{"compound": "monoclinic zirconia", "system": "(La_Zr–Ta_Zr) defect complex, charge +1, spin 1/2, about C1 symmetry, nucleus: Zr with 7 O at 2.01 to 2.38 Å, 2.22 Å from the atom with the most spin", "method": "DD-PBE0 on HSE06 geometries", "remark": "hardly checked against measurements for such a metal; a lower, rearranged state exists; the isotropic part is numerically unsure by about 3 MHz; the isotropic part lacks core polarization", "⁹¹Zr isotropic hyperfine coupling constant [MHz]": 2.17}
{"compound": "HfZrO4", "space_group": "Pc", "system": "Al on Hf's site next to Ti on Hf's site, polar orthorhombic phase, Hf and Zr in alternate (001) planes, charge 0, spin 1/2, about C1 symmetry, nucleus: Zr with 7 O at 2.01 to 2.28 Å, 2.25 Å from the atom with the most spin", "method": "DD-PBE0 on HSE06 geometries", "remark": "a lower, rearranged state exists; the isotropic part is numerically unsure by about 3 MHz; the isotropic part lacks core polarization", "⁹¹Zr isotropic hyperfine coupling constant [MHz]": 5.02}